Computed values

| Formula | Theory | Remark | Height above the clean surface's outermost atom (at its lowest site) [Å] | Bader charge (at its lowest site) [e] |
|---|---|---|---|---|
| single Mo adatom on the W(110) surface whose outermost layer is one-quarter Ge | r²SCAN+rVV10 | the adatom is metastable, as it's lower once it enters or rearranges the surface; the added element's arrangement is assumed | 1.31 | -0.06 |